First-principles data

BN [F-43m], Mn-on-B substitution (Mn_{B}), spin-polarized, total moment 1 μB at charge state +1 and 2 μB at charge state 0, not the lowest-energy structure but a metastable one at charge state 0 by HISS (remark: a lower electronic state was found; such barriers missed their lab check, and real ones can be far lower) => classical hole trapping barrier from configuration-coordinate potential energy curves, defect charge 0 before capture 1.41 eV, Marcus barrier height for hole trapping at the defect with charge 0 1.12 eV
ZnO, H–N complex (H_{i}–N_{O}), spin-polarized, total moment 1 μB at charge state +1 and 0 μB at charge state 0, not the lowest-energy structure but a metastable one at charge state 0 by HISS (remark: the carrier changes its orbital on the way; one vibration describes it poorly; such barriers missed their lab check, and real ones can be far lower) => classical thermal barrier for electron capture from the 1D configuration-coordinate model, starting charge state +1 0.84 eV, nonradiative electron capture barrier in the Marcus approximation, charge state +1 before capture 0.39 eV, Marcus barrier height for hole trapping at the defect with charge 0 0.00 eV
GaN, Be–Li complex (Be_{i}–Li_{Ga}), total spin moment of 1 μB in the +1 charge state and 0 μB in the 0 charge state by DD-r2SCAN (remark: it has rearranged away from the named sites; the same atoms are lower as another defect; such barriers missed their lab check, and real ones can be far lower) => classical thermal barrier for electron capture from the 1D configuration-coordinate model, starting charge state +1 2.10 eV
Si2N2O [Cmc21], P on Si's site, net spin 1 μB at charge 0 and 0 μB at charge -1 by DD-r2SCAN (remark: one charge is never the lowest (negative U); it has rearranged away from the named sites; one vibration describes it poorly; from an extrapolated curve; such barriers missed their lab check, and real ones can be far lower) => classical hole trapping barrier from configuration-coordinate potential energy curves, defect charge -1 before capture 1.70 eV
beta-Si3N4 [P63/m], C-on-Si substitution (C_{Si}), total spin moment of 1 μB in the -1 charge state and 0 μB in the -2 charge state by r2SCAN (remark: one charge is never the lowest (negative U); from an extrapolated curve; such barriers missed their lab check, and real ones can be far lower) => classical hole trapping barrier from configuration-coordinate potential energy curves, defect charge -2 before capture 0.63 eV
HfZrO4 [Pc], Fe on Hf's site, net spin 4 μB at charge +2 and 5 μB at charge +1, in a metastable form at charge +1 by HISS (remark: the same atoms are lower as another defect; a lower electronic state was found; the host also self-traps holes; such barriers missed their lab check, and real ones can be far lower) => classical hole trapping barrier from configuration-coordinate potential energy curves, defect charge +1 before capture 0.06 eV, Marcus barrier height for hole trapping at the defect with charge +1 0.10 eV
GaP, Cu-on-Ga substitution (Cu_{Ga}), total spin moment of 2 μB in the 0 charge state and 1 μB in the -1 charge state by DD-r2SCAN (remark: from an extrapolated curve; such barriers missed their lab check, and real ones can be far lower) => classical hole trapping barrier from configuration-coordinate potential energy curves, defect charge -1 before capture 0.29 eV
InGaZnO4 [P2/m], vacancy–Sn complex (V_{Ga}–Sn_{Ga}), ordered cation arrangement, net magnetization 1 μB (q = -1), 0 μB (q = -2) by HISS (remark: one charge is never the lowest (negative U); from an extrapolated curve; such barriers missed their lab check, and real ones can be far lower) => classical hole trapping barrier from configuration-coordinate potential energy curves, defect charge -2 before capture 0.17 eV
alpha-Al2O3, Al self-interstitial (Al_{i}), spin-polarized, total moment 1 μB at charge state 0 and 0 μB at charge state -1, not the lowest-energy structure but a metastable one at charge state -1 by r2SCAN (remark: the carrier changes its orbital on the way; such barriers missed their lab check, and real ones can be far lower) => classical thermal barrier for electron capture from the 1D configuration-coordinate model, starting charge state 0 0.23 eV
c-In2O3, As-on-O substitution (As_{O}), spin-polarized, total moment 0 μB at charge state +3 and 1 μB at charge state +2, not the lowest-energy structure but a metastable one at charge state +3 by HSE06 (remark: it has rearranged away from the named sites; a lower electronic state was found; one charge is never the lowest (negative U); one vibration describes it poorly; from an extrapolated curve; such barriers missed their lab check, and real ones can be far lower) => classical thermal barrier for electron capture from the 1D configuration-coordinate model, starting charge state +3 0.53 eV, nonradiative electron capture barrier in the Marcus approximation, charge state +3 before capture 0.30 eV
β-SiC, Zn-on-Si substitution (Zn_{Si}), total spin moment of 1 μB in the -1 charge state and 0 μB in the -2 charge state by DD-r2SCAN (remark: from an extrapolated curve; such barriers missed their lab check, and real ones can be far lower) => classical hole trapping barrier from configuration-coordinate potential energy curves, defect charge -2 before capture 1.20 eV
β-Ga2O3 [C2/m], N on O's site next to a vacancy of Ga, on the Ga site with 4 O neighbours at a mean 1.84 Å and the O site with 3 Ga neighbours at a mean 1.87 Å, net spin 2 μB at charge 0 and 1 μB at charge -1 by DD-r2SCAN (remark: one charge is never the lowest (negative U); the host also self-traps holes; from an extrapolated curve; such barriers missed their lab check, and real ones can be far lower) => classical hole trapping barrier from configuration-coordinate potential energy curves, defect charge -1 before capture 0.98 eV